[r²SCAN] Ti4AlSi3 [Pm, #6], (010) in-plane biaxial strain of -1.6%: unit-cell parameter a = 4.981 Å, lattice parameter b = 3.701 Å, unit-cell parameter c = 6.495 Å, density = 4.199 g cm⁻³, average nearest-neighbor distance = 2.489 Å, d_min(Si–first shell) = 2.409 Å
[GGA-PBEsol] MnFe2Pt4Ni5 [Pmmm, #47]: unit-cell parameter a = 3.640 Å, lattice parameter b = 3.703 Å, unit-cell parameter c = 11.07 Å, density = 13.81 g cm⁻³, average nearest-neighbor distance = 2.551 Å, d_min(Mn–first shell) = 2.581 Å